Simulation summary

DFT-r2SCAN gives the (11-20) surface of BaMgBiH (space group P3m1) (9.6 Å film) a conduction band minimum below the vacuum level of 2.47 eV.